Simulation summary

Calculations on CH<sub>3</sub>C(O)<sub>2</sub>CHC(CH)O on Rh(100) with rev-vdW-DF2 (remark: this method missed its lab check) yield a formation energy E<sub>f</sub> with respect to gaseous CH<sub>4</sub>, H<sub>2</sub>O and H<sub>2</sub> of 5.32 eV.
With optB88-vdW//rev-vdW-DF2, we obtain for the CH₃CH₂C(O)CHCCCH adsorbate on Ir(100) (remark: the same calculation in rev-vdW-DF2 missed its lab check) a formation energy E<sub>f</sub> with respect to gaseous CH<sub>4</sub>, H<sub>2</sub>O and H<sub>2</sub> of 6.10 eV.
Calculations on COOH adsorbate on Ru(0001) predosed with 1.3 hfac per square nanometre (1.59 nm² cell, hfac: hexafluoroacetylacetonate) with r2SCAN+rVV10//rev-vdW-DF2 (remark: the same calculation in rev-vdW-DF2 missed its lab check on clean surfaces) yield a formation energy E<sub>f</sub> with respect to gaseous H<sub>2</sub>O, CH<sub>4</sub> and H<sub>2</sub> of 1.03 eV.
Calculations on an interstitial O atom close to the interface between SiO<sub>2</sub> and 4H-SiC(1-100) (0.0 Å into the 4H-SiC from interface 2, bonded to 1 C + 1 Si at charge +1, bonded to 2 Si at charge -2, Fermi level at the VBM of 4H-SiC, against O2 molecules) with HISS (remark: one site in one model; not checked against measurements) yield a formation energy of the defect with charge q = +1 of -0.82 eV and a formation energy of the defect with charge q = 0 of -0.85 eV.
With rev-vdW-DF2, we obtain for Al(C2H5)(dmap) adsorbed on Al-terminated Ni2Al3(10-11) (dmap: 1-dimethylamino-2-propoxide) (remark: this method missed its lab check) a formation energy referenced to solid Al and gas-phase CH<sub>4</sub>, H<sub>2</sub>O, NH<sub>3</sub> and H<sub>2</sub> of 2.74 eV.